Crystal, Symmetry, System, Functional, Result
3R-MoS2, R3m, Ga on Mo's site, HSE, "r_min(Ga–S), charge state q = -3 2.41 Å; displacement of Ga from the lattice site in charge state -3 0.01 Å"
zinc-blende cadmium sulphide, F-43m, gallium substitutional on cadmium (GaCd), HSE, "r_min(Ga–S), charge state q = +1 2.33 Å; displacement of Ga from the lattice site in charge state +1 0.01 Å"